Computed values

Within PBEsol, rhombohedral B₁₂SbP in R3m is found to have a calculated density of 3.541 g/cm3, a nearest-neighbor distance averaged over all atoms of 1.791 Å, a lattice parameter a of 6.206 Å, a cell parameter along the c axis of 11.91 Å, an average distance from Sb to its 3 nearest neighbors of 2.107 Å and an average distance from P to its 3 nearest neighbors of 1.970 Å.
Within rev-vdW-DF2, tetragonal HfPt₆Ga in P4/mmm is found to have a computed band gap E_g of 0.00 eV.
Ti2MoCu in P4/mmm was studied in PBEsol, where its bulk elastic modulus equals 158 GPa.
A 2D slab of titanium trisulfide (TiS₃) was studied in TASK, where its valence band maximum below the vacuum level equals 5.50 eV.
Chlorine replacing bromine (Cl_Br) (2-fold site) in orthorhombic TlPbBr₃ in Cmcm (1 in 18) was studied in BLYP, where its computed largest gap near E_F equals 2.542 eV and its computed occupied-unoccupied gap equals 2.542 eV.
monoclinic Sc₂RhGeSi(0 0 1) in C2/m (8.4 Å film) was studied in PBEsol, where its surface energy γ equals 1.46 J m-2.
Within PET-OMAD-S (machine-learned potential), the (11-20) surface of YAuSi in P63mc (6.4 Å film) is found to have a surface energy γ of 1.46 J m-2.
tetragonal MgNiP in P4/nmm was studied in HSE06, where its electronic density of states near the Fermi level (within about 0.2 eV) equals 0.350 states/eV per atom.
Within PBEsol, thallium replacing gallium (Tl_Ga) in chalcopyrite copper gallium diselenide (10% Tl) is found to have a computed occupied-unoccupied gap of 0.000 eV.
monoclinic La₃Pt₂Cu₄(1 1 0) in C2/m (7.9 Å film) was studied in PBEsol, where its electronic density of states near the Fermi level (within about 0.2 eV) equals 0.626 states/eV per atom.
A neutral Ti vacancy in TiNb2N3 in P-6m2 (48-atom cell, from the pure elements) was studied in HSE06 (remark: doubtful: it includes the strain energy of another functional's geometry), where its defect formation energy equals 3.09 eV.
tetragonal Ca₄RhPd₃ in P4/mmm was studied in HSEsol, where its electronic density of states near the Fermi level (within about 0.4 eV) equals 0.313 states/eV per atom.